Calculated properties

compound	space group	case	functional	average nearest-neighbor distance [angstrom]	separation of the film's two opposite outermost atomic planes [angstrom]	minimum interatomic distance [angstrom]
Ni2Cu3	C2/m	(001) surface, 8.0 Å film	DFT-PBE	2.447	6.951	2.411
zinc orthosilicate	I-42d	(110) facet, 9.9 Å film	DFT-PBEsol	1.708	9.514	1.594